1. P-4m2 InGaP2(100) [zincblende (110)] on P-4m2 InGaAs2(100) [zincblende (110)]: r2SCAN+rVV10 (remark: not checked against measurements) VBO (InGaP<sub>2</sub> − InGaAs<sub>2</sub>) -0.47 eV, CBO (InGaP<sub>2</sub> − InGaAs<sub>2</sub>) 0.68 eV
2. orthorhombic Pd<sub>3</sub>B(001) on orthorhombic CdP<sub>2</sub>(100): r2SCAN+rVV10 (remark: this method failed a lab check: work of separation) W<sub>sep</sub> 1.75 J m⁻²
3. Pt<sub>3</sub>Hf/a-Al<sub>2</sub>O<sub>3</sub>: r2SCAN (remark: a learned potential made the glass) metal work function after separation from the dielectric 4.561 eV, work per unit area to separate the interface without relaxation 1.699 J m⁻²
4. MoSi<sub>2</sub>/In<sub>2</sub>AsP(110): r2SCAN interfacial energy σ 1.86 J m⁻²
5. Cd(0001) bonded to LaB<sub>6</sub>(111): r2SCAN+rVV10 W<sub>sep</sub> 1.02 J m⁻², W<sub>adh</sub> (upper limit 2 × metal surface energy) 0.92 J m⁻², contact angle θ 0 deg, interfacial spacing d 2.65 Å
6. Fd-3m LiGa(111) on P63/mmc WS2(0001): r2SCAN+rVV10 (remark: this method failed a lab check: work of separation) W<sub>sep</sub> 0.52 J m⁻²
7. a-Mg<sub>0.9</sub>Zr<sub>0.1</sub>O<sub>1.1</sub> on 4H-SiC: dielectric-dependent PBE0 (remark: a learned potential made the glass) calculated insulator bandgap E<sub>g</sub> 5.736 eV
8. cubic CoSi(110) on monoclinic CuNbO<sub>3</sub>(110): r2SCAN+rVV10 (remark: this method failed a lab check: work of separation) W<sub>sep</sub> 1.31 J m⁻²
9. GaN/Ga<sub>0.875</sub>Al<sub>0.125</sub>N on a (0001) AlN substrate: HSE06 + spin-orbit coupling CBO (Ga0.875Al0.125N − GaN) 0.146 eV, calculated band gap of GaN 3.325 eV, calculated band gap of Ga0.875Al0.125N 3.584 eV
10. F-43m InP(110) on P-4m2 AlGaAs2(112) [zincblende (110)], fit 2: r2SCAN+rVV10 W<sub>sep</sub> 1.83 J m⁻², d<sub>min</sub> across the interface 2.35 Å, interfacial dipole step Δ<sub>dip</sub> -0.11 eV
11. orthorhombic BaNb<sub>2</sub>O<sub>6</sub>(001) on rhombohedral CaUO<sub>4</sub>(01-12): r2SCAN+rVV10 W<sub>sep</sub> 1.72 J m⁻², minimum atom–atom distance between film and substrate 2.03 Å
12. crystalline Ti<sub>3</sub>ZrN<sub>4</sub>/a-HfO<sub>2</sub>, interfacial oxygen 4.5 nm⁻²: r2SCAN with HSE06 band edges (remark: a learned potential made the glass; doubtful) hole barrier height 3.393 eV
13. In<sub>0.125</sub>Al<sub>0.8125</sub>Ga<sub>0.0625</sub>As/AlSb<sub>0.1875</sub>As<sub>0.8125</sub> on a (001) InP substrate: HSE06 + spin-orbit coupling CBO (AlSb0.1875As0.8125 − In0.125Al0.8125Ga0.0625As) -0.072 eV, VBO (In0.125Al0.8125Ga0.0625As − AlSb0.1875As0.8125) -0.113 eV, calculated band gap of In<sub>0.125</sub>Al<sub>0.8125</sub>Ga<sub>0.0625</sub>As 1.677 eV, calculated band gap of AlSb0.1875As0.8125 1.491 eV
14. Pt(111) bonded to Ta<sub>2</sub>C(01−11): r2SCAN+rVV10 (remark: this method failed its lab check) W<sub>sep</sub> 4.80 J m⁻², W<sub>adh</sub> (upper limit 2 × metal surface energy) 4.20 J m⁻², contact angle θ 0 deg
15. orthorhombic Ni<sub>2</sub>Ge(001) deposited on monoclinic ZnWO<sub>4</sub>(110): r2SCAN+rVV10 with HSE06 band edges (remark: this method failed a lab check: a barrier's change between two metals on one substrate) electron barrier height 1.09 eV, hole barrier height 3.25 eV
16. orthorhombic Si<sub>2</sub>N<sub>2</sub>O(100)/orthorhombic SnWO<sub>4</sub>(010) heterojunction: r2SCAN+rVV10 with HSE06 band edges VBO (Si<sub>2</sub>N<sub>2</sub>O − SnWO<sub>4</sub>) -2.74 eV, CBO (Si<sub>2</sub>N<sub>2</sub>O − SnWO<sub>4</sub>) 2.13 eV
17. Mo(110) on YF3(001) (β-YF3 structure): r2SCAN+rVV10 with HSE06 band edges electron barrier height 3.69 eV
18. Zr2Si on Si(111), with segregated Al: r2SCAN interfacial energy σ 0.71 J m⁻²
19. hexagonal Ti(0001) deposited on triclinic Mg<sub>2</sub>V<sub>2</sub>O<sub>7</sub>(010): r2SCAN+rVV10 with HSE06 band edges (remark: this method failed a lab check: a barrier's change between two metals on one substrate) electron barrier height 0.38 eV, hole barrier height 3.84 eV
20. Zr<sub>3</sub>Cr/a-HfO<sub>2</sub>: r2SCAN (remark: a learned potential made the glass; this method failed a lab check: effective work function on HfO₂) effective work function 3.460 eV
21. tetragonal ZnSnAs<sub>2</sub>(101)/cubic Li<sub>2</sub>O(111) heterojunction: r2SCAN+rVV10 with HSE06 band edges VBO (ZnSnAs<sub>2</sub> − Li<sub>2</sub>O) 1.53 eV, CBO (ZnSnAs<sub>2</sub> − Li<sub>2</sub>O) -4.49 eV
22. cubic FeNi<sub>3</sub>(110) deposited on cubic HfO<sub>2</sub>(110): r2SCAN+rVV10 with HSE06 band edges (remark: this method failed a lab check: a barrier's change between two metals on one substrate) electron barrier height 2.11 eV, hole barrier height 3.32 eV
23. a-Hf<sub>0.9</sub>Ca<sub>0.1</sub>O<sub>1.9</sub> on InAlAs<sub>2</sub>: dielectric-dependent PBE0 (remark: a learned potential made the glass; this method failed its lab check) calculated insulator bandgap E<sub>g</sub> 6.235 eV
24. cubic Co<sub>2</sub>MnSi(111) on monoclinic LaNbO<sub>4</sub>(22-1): r2SCAN+rVV10 (remark: this method failed a lab check: work of separation) W<sub>sep</sub> 1.85 J m⁻²
25. F-43m CuI(100) on F-43m CdS(100), fit 2: r2SCAN+rVV10 W<sub>sep</sub> 1.46 J m⁻², d<sub>min</sub> across the interface 2.21 Å, interfacial dipole step Δ<sub>dip</sub> -0.15 eV
26. YScO<sub>3</sub>/SrSnO<sub>3</sub> on a (001) KNbO<sub>3</sub> substrate: a dielectric-dependent hybrid + spin-orbit coupling VBO (YScO<sub>3</sub> − SrSnO<sub>3</sub>) 0.777 eV, calculated band gap of YScO<sub>3</sub> 6.505 eV, calculated band gap of SrSnO<sub>3</sub> 4.494 eV
27. Ag(111) bonded to B-terminated TiB<sub>2</sub>(0001): r2SCAN+rVV10 W<sub>sep</sub> 2.88 J m⁻², W<sub>adh</sub> (upper limit 2 × metal surface energy) 2.48 J m⁻², contact angle θ 0 deg, interfacial spacing d 2.12 Å
28. TiIr<sub>3</sub>/ZnO(0001): r2SCAN with HSE06 band edges (remark: this method failed its lab check) electron barrier height -0.46 eV, hole barrier height 2.95 eV
29. Pm-3m TiRe(100) on Pm-3m Ca3BiN(100): r2SCAN+rVV10 (remark: this method failed a lab check: work of separation) W<sub>sep</sub> 2.19 J m⁻²
30. monoclinic Bi<sub>2</sub>Se<sub>3</sub>O<sub>10</sub>(110)/cubic RbCl(100) heterojunction: r2SCAN+rVV10 with HSE06 band edges VBO (Bi<sub>2</sub>Se<sub>3</sub>O<sub>10</sub> − RbCl) -0.38 eV
31. a-Ba<sub>0.6</sub>Si<sub>0.4</sub>O<sub>1.2</sub>N<sub>0.13</sub> on GaSb: r2SCAN (remark: a learned potential made the glass; this method failed its lab check) mass density of the insulator 4.476 g/cc, high-frequency dielectric constant of the insulator 3.042
32. Fe<sub>3</sub>Zn/a-ZrO<sub>2</sub>: r2SCAN (remark: a learned potential made the glass; this method failed a lab check: effective work function on HfO₂) effective work function 4.123 eV